{"compound": "a single Ru adatom at a close-packed step of Ir(100)", "method": "r2SCAN+rVV10", "remark": "functionals disagree on its spin", "first-neighbor distance to Ir at the foot of the step [Å]": 2.53, "QTAIM charge at the foot of the step [e]": 0.35, "Hirshfeld spin moment, absolute value, at the step's foot [μ_B]": 1.78}